At the ωB97M-V//ωB97X-D3(BJ) level, the gas-phase dissociation RuEt(CO)2⁻ → Ru(CO)2 + C2H5⁻ (remark: not checked against measurements; unsure, as CCSD(T) disagrees) shows a D(0 K) of 4.37 eV. According to ωB97M-V//ωB97X-D3(BJ), the gas-phase dissociation NiPr⁻ → CH3CHN⁻ + CH3 (parent molecule: isopropylnitrene) (remark: not checked against measurements) has a D(0 K) of 0.55 eV.